First-principles data

Compound	Symmetry	Functional	Result
Al3Ni2Co2	R-3m, No. 166	PET-OMat-S (machine-learned potential)	Voigt–Reuss–Hill shear modulus 62.89 GPa; Young's modulus (Voigt–Reuss–Hill average) 164.0 GPa; elastic stiffness coefficient c11 210.2 GPa; elastic stiffness coefficient c12 113.9 GPa; elastic stiffness coefficient c13 73.73 GPa; elastic stiffness coefficient c33 315.7 GPa
W3MoS6Se2	Imm2	PET-MAD-S 1.6+D3(BJ) (machine-learned potential)	Voigt–Reuss–Hill shear modulus 30.60 GPa; Young's modulus (Voigt–Reuss–Hill average) 76.97 GPa; Poisson's ratio (Hill) 0.258